{"formula": "low-density a-InGaZnO₄ (ρ = 5.24 g/cm³)", "case": "O atom (neighbours Zn at 1.93 Å (which has 3 O), In at 2.11 Å (5 O), In at 2.14 Å (5 O); 3.42 Å from the defect) at an O vacancy (charge +2; the missing O was bonded to 2 Ga and 1 Zn; nearest metals Ga at 2.2 Å, Zn at 2.3 Å, Ga at 2.6 Å, Zn at 3.0 Å and Ga at 3.3 Å)", "xc": "r²SCAN", "remark": "not checked against measurements; a learned potential made the glass; the structure isn't a minimum in HSE06; includes a lasting rearrangement of the glass; without the cell's charged background, about 0.2 eV higher per unit of positive charge; with the core hole its sign may differ", "initial-state O 1s binding-energy shift (relative to its element's mean in the defect-free film) [eV]": -0.79, "initial-state O 1s binding-energy shift (relative to the same atom without the defect) [eV]": -0.96}
{"formula": "α-Al2O3", "sg": "R-3c", "case": "Mn on Al's site, charge +1, 3 unpaired electrons, no free-carrier scattering, averaged over directions", "xc": "HSE06 (partly with r2SCAN force constants) + T-matrix and Boltzmann transport", "remark": "the same calculation in r2SCAN missed its lab check on dopants that give free carriers; the defect's scattering is probably a little low; leaves out scattering by the defect's spin or reorientation", "threshold defect concentration (lowering the lattice thermal conductivity at 300 K by 10%) [cm⁻³]": 1.4e+20}
{"formula": "In-Ga-Zn oxide (amorphous, 2:1:3 metal atomic ratio)", "case": "In atom (with a share of the trapped electrons; neighbours O at 2.09, 2.16, 2.29 and 2.58 Å; nearest metal In at 2.76 Å; 2.74 Å from the defect) at an O vacancy holding one H (charge -1; as H on metal; the missing O was bonded to 1 In and 2 Zn; nearest metals Zn at 1.9 Å, Zn at 2.2 Å, In at 2.4 Å, In at 2.8 Å and Zn at 3.1 Å)", "xc": "r²SCAN", "remark": "not checked against measurements; a learned potential made the glass; it may ionize in a larger cell; metals trap two of the electrons, and in HSE06 such forms are almost never as stable as charge +1; without the cell's charged background, about 0.2 eV higher per unit of positive charge; with the core hole its sign may differ", "initial-state In 1s binding-energy shift (relative to its element's mean in the defect-free film) [eV]": 0.25, "initial-state In 1s binding-energy shift (relative to the same atom without the defect) [eV]": 0.16}
{"formula": "clean m-HfO₂(1̄11)", "case": "C atom (bonded to 3 H and N; C-N 1.48 Å) of intact adsorbed SiMe3(NMe2), surface coverage 0.76 nm⁻²", "xc": "r2SCAN ΔSCF on r2SCAN+rVV10 geometries", "remark": "its lab check passed, but had no case like this", "core-level C 1s binding energy (from the vacuum level of the adsorbate-free surface, calibrated to one measured line) [eV]": 291.03}
{"formula": "zirconium disilicide", "sg": "Cmcm, orthorhombic", "case": "N substituting for Si in an off-center position, 4c Si position, closest atom Si at 2.39 Å", "xc": "r²SCAN", "relaxation volume (216-site supercell) [Å³]": -2.2, "distance from the defect atom to the nearest Si atom [Å]": 1.80, "displacement of the N defect atom from the center of its site [Å]": 0.68, "Bader charge of the N defect atom [e]": -1.82}
{"formula": "monoclinic ZrO2", "sg": "P21/c", "case": "F on O's site, threefold O site, charge +1, no free-carrier scattering, 1e20 defects/cm³", "xc": "r2SCAN + T-matrix and Boltzmann transport", "remark": "this method missed its lab check on dopants that give free carriers; the defect's scattering is probably a little low; the host's anharmonic force constants fit less well than usual", "mean phonon-defect scattering rate from the force-constant change alone (1.5 THz) [ns⁻¹]": 0.20, "mean phonon-defect scattering rate from the force-constant change alone (2 THz) [ns⁻¹]": 0.61, "mean phonon-defect scattering rate from the force-constant change alone (3 THz) [ns⁻¹]": 4.6, "mean phonon-defect scattering rate from the force-constant change alone (4 THz) [ns⁻¹]": 18, "mean phonon-defect scattering rate from the force-constant change alone (6 THz) [ns⁻¹]": 41, "mean phonon-defect scattering rate from the force-constant change alone (8 THz) [ns⁻¹]": 43}
{"formula": "diamond cubic silicon", "case": "lithium–gallium complex (Liᵢ–Ga_{Si}), charge 0, atom: Ga with 4 Si at 2.34 to 2.44 Å and 1 Li at 2.39 Å, part of the defect", "xc": "r2SCAN ΔSCF", "remark": "such values missed their lab check, which had only other elements; one k-point can split like atoms by about 0.3 eV", "core-level Ga 2p binding-energy shift (relative to Ga on Si's site at charge -1) [eV]": 0.58, "initial-state part of the Ga 2p shift (relative to Ga on Si's site at charge -1) [eV]": 0.58, "final-state (screening) part of the Ga 2p shift (relative to Ga on Si's site at charge -1) [eV]": 0.00}
{"formula": "low quartz (silica)", "case": "tin–fluorine complex (SnSi–FO), charge 0, spin 1/2, about C1 symmetry, nucleus: F with 1 Si at 1.58 Å, part of the defect, 2.9 Å from the atom with the most spin", "xc": "HSE06", "remark": "in a test radical the isotropic part was over 25% off the all-electron value", "principal ¹⁹F hyperfine value (smallest in size) [MHz]": 3.41, "principal ¹⁹F hyperfine value (middle in size) [MHz]": 3.51, "principal ¹⁹F hyperfine value (largest in size) [MHz]": 6.87, "core-polarization part of the isotropic ¹⁹F hyperfine coupling [MHz]": 0.17}
{"formula": "product complex of the gas-phase protolysis Ti(N(CH3)2)4 + N2H4 → Ti(N(CH3)2)3(NH2NH) + HN(CH3)2", "case": "spin multiplicity 1", "xc": "ωB97X-D3(BJ)", "entropy at 298 K and 1 bar relative to the separated reactants [J/(mol K)]": -188.2, "total Hirshfeld charge on the first reactant's atoms [e]": 0.05}
{"formula": "ScAl₇N₈", "sg": "Cm, monoclinic", "case": "indium at the aluminum position (InAl), ordered alloy, Wyckoff position 2a, coordinated by 4 N at an average distance of 1.91 Å, chemical potentials referenced to the elemental phases", "xc": "rev-vdW-DF2 with HSE06 band edges", "remark": "not checked against measurements", "formation energy with Fermi level in mid gap [eV]": 3.48, "most stable charge with Fermi level in mid gap [e]": 0.00}
{"formula": "SbS(g) + e⁻ → Sb⁻(g) + S(g)", "xc": "B2GP-PLYP-D3(BJ)//ωB97X-D3(BJ)", "remark": "not checked against measurements", "thermochemical threshold energy at 0 K [eV]": 2.62}
{"formula": "tungsten at a Σ13 (510)[001] symmetrical tilt grain boundary in body-centered cubic molybdenum", "case": "solute concentration per unit boundary area: 1.32 nm⁻²", "xc": "RPBE", "remark": "the same calculation in r2SCAN missed its lab check; the solute's site lies off the boundary plane", "segregation energy from its most stable site in bulk Mo (negative if bound) (most stable site) [eV]": 0.03}
{"formula": "wurtzite GaN", "sg": "P63mc", "case": "Sc on Ga's site next to a vacancy of N, net spin 1 μB at charge 0 and 2 μB at charge -1", "xc": "r²SCAN", "remark": "the spin is unsure; one charge would lose its carrier to a band", "mass-weighted displacement ΔQ between the charge states (0/-1) [amu^½ Å]": 2.15, "largest displacement of an atom between the charge states (0/-1) [Å]": 0.12}
{"formula": "wurtzite AlN with Y on 16.7% of the cation sites", "case": "(0001) film at -1% biaxial strain, one quasi-random Al40Y8N48 cell, lowest unconstrained path found for polarization reversal in 48 formula units", "xc": "r²SCAN", "remark": "not checked against measurements", "switching barrier [meV per formula unit]": 61.1}
{"formula": "bare tungsten(110)", "case": "reaction [C2H6N]* + AlMe3 → Me* + [C2H6N]AlMe2 (AlMe3 = trimethylaluminium) at a full inhibitor layer of bis(dimethylamino)dimethylsilane (bound by SiMe2(NMe2)2 → SiC4H12N* + C2H6N*; 1.3 per nm²), 1.48 nm² surface unit cell", "xc": "r2SCAN+rVV10", "remark": "not checked against measurements", "reaction energy (from the separated reactants to the separated products) [eV]": 0.04}
{"formula": "the aqueous conversion of [YF5(H2O)]²⁻ (octahedral, singlet) to [YF5(H2O)2]²⁻ (pentagonal bipyramidal, singlet)", "case": "balanced by liquid water", "xc": "LC-ωPBE-D3(BJ)/SMD//B3LYP-D4 with no outer waters", "remark": "not checked against measurements", "standard Gibbs energy change at 25 °C [kJ/mol]": 21.0}